According to AM05, Br substituting for F in RbH2OF [Pnma] (1 in 8) (remark: doubtful: it includes the strain energy of another functional's geometry) has a substitution energy of 2.4 eV.

According to PBEsol, Y substituting for Au in L12 AuCu3 [Pm-3m] (1 in 8) (remark: doubtful) has a substitution energy of 0.3 eV.

At the BEEF-vdW level, Pb incorporated on the Sn sublattice (PbSn) (next to 6 Nb and 6 Sn) in TiNbCSn [P-6m2, hexagonal] (substitution level 1/8) shows a substitution energy of 0.8 eV.

According to r2SCAN+rVV10, Pt incorporated on the Pd sublattice (PtPd) (next to 2 Pd, 6 Ru and 4 Ta) in Ta2Ru3Pd3 [Pmmm, orthorhombic] (substitution level 1/12) has a substitution energy of -0.8 eV.

At the HSE06 level, Br incorporated on the S sublattice (BrS) (6-fold site) in Nb3S4 [P6_3/m, hexagonal] (substitution level 1/16) (remark: doubtful: it includes the strain energy of another functional's geometry) shows a substitution energy of 1.8 eV.

According to LDA, Al incorporated on the Cd sublattice (AlCd) in K2NaCdF6 [I4/m, tetragonal] (substitution level 1/4) (remark: doubtful: it includes the strain energy of another functional's geometry) has a substitution energy of -9.4 eV.

According to r2SCAN, As incorporated on the P sublattice (AsP) in AgZnPS4 [I-4, tetragonal] (substitution level 1/5) has a substitution energy of 1.0 eV.

According to PBEsol, Ge incorporated on the In sublattice (GeIn) (site 3 of 3) in La3In5 [Cmcm, orthorhombic] (substitution level 1/20) has a substitution energy of -0.5 eV.

According to HSE06, a substitutional Cu dopant (CuAu) (site 2 of 2) in Au [C2/m, monoclinic] (substitution level 1/27) (remark: doubtful: it includes the strain energy of another functional's geometry) has a substitution energy of -0.1 eV.

At the PBEsol level, Al incorporated on the Ge sublattice (AlGe) in Ti4Co7Ge6 [Im-3m, cubic] (substitution level 1/12) shows a substitution energy of 0.2 eV.

At the r2SCAN level, Mg incorporated on the Sn sublattice (MgSn) in Au3SnSb2 [I4/mmm, tetragonal] (substitution level 1/5) shows a substitution energy of -0.6 eV.

At the HSE06 level, Si incorporated on the Ga sublattice (SiGa) (site 1 of 4) in In4Ga4PSb7 [Pm, monoclinic] (substitution level 1/8) (remark: doubtful: it includes the strain energy of another functional's geometry) shows a substitution energy of 1.6 eV.

At the r2SCAN+SOC level, Sn substituting for Al (next to 3 As and 1 Sb) in Ga2Al3As2Sb3 [R3m] (1 in 12) shows a substitution energy of 1.3 eV.

At the PET-OMAD-S+D3(BJ) (machine-learned potential) level, In substituting for Bi (6-fold site) in laitakarite (Bi4Se3) [R-3m] (1 in 16) shows a substitution energy of -0.3 eV.

At the MS-PBEl level, Se incorporated on the F sublattice (SeF) (next to 1 Hf and 1 Li) in Li2CaHfF8 [I-4, tetragonal] (substitution level 1/32) (remark: doubtful: it includes the strain energy of another functional's geometry) shows a substitution energy of 6.7 eV.

According to HSE06, Zn substituting for Al in In5AlAs6 [C2] (1 in 4) (remark: doubtful) has a substitution energy of 1.3 eV.